Computed values

PET-OMAD-S (machine-learned potential) gives ordered LiI$_{0.75}$Br$_{0.25}$ (Pm$\bar{3}$m) (remark: doubtful: the cell and its end members may not have kept one structure) an energy of mixing from LiBr and LiI in the Fm-3m structure of 18.28 meV/atom.